Simulation summary

* gaseous SiF4, name: silicon tetrafluoride: binary-encounter-Bethe (BEB) theory on Hartree-Fock orbitals with an ωB97M-V threshold (remark: not checked against measurements; its ionization threshold is unsure) electron energy at the ionization cross section maximum 123 eV